HSE06 gives Tc on Hf's site in monoclinic HfO2 [P21/c] (net spin 1 μB at charge -4 and 0 μB at charge -5) (remark: one charge is never the lowest (negative U)) a configuration-coordinate difference ΔQ between the q = -4 and q = -5 equilibrium geometries of 2.40 amu^½ Å and a ΔR<sub>max</sub> between charge states -4 and -5 of 0.13 Å.